Simulation summary

Bi2Nb2Te3Se5 [Pm] / LDA (remark: doubtful: it includes the strain energy of another functional's geometry) / ΔH_mix relative to BiNbTe4 (Pmn21) and BiNbSe4 (Pmn21): 2.096 meV per atom